DFT results

compound	case	method	remark	¹⁷O quadrupolar coupling constant C_Q [MHz]
non-crystalline In–Ga–Zn oxide with [In]:[Ga]:[Zn] = 2:3:1	O atom (bonded to 2 In and 2 Ga; 3.19 Å from the defect) at an O vacancy (charge +2; the missing O was bonded to 2 In and 1 Ga; nearest metals In at 2.1 Å, In at 2.4 Å, Ga at 2.8 Å, Ga at 3.1 Å and Zn at 3.3 Å)	LAK on r²SCAN geometries	such values missed their lab check; a learned potential made the glass; includes a lasting rearrangement of the glass	3.83
amorphous In-Ga-O with In:Ga = 3:1	O atom (bonded to 3 In at 2.10 to 2.17 Å), defect-free quenched configuration #7	LAK on r²SCAN geometries	such values missed their lab check; a learned potential made the glass	4.46
amorphous Ga-Zn-O with Ga:Zn = 5:1	O atom (bonded to 3 Ga at 1.84 to 1.99 Å) (the higher in coupling of 2 such), defect-free quenched configuration #5	r²SCAN with semicore states	such values missed their lab check; a learned potential made the glass; the sign means little, as η is near 1	4.23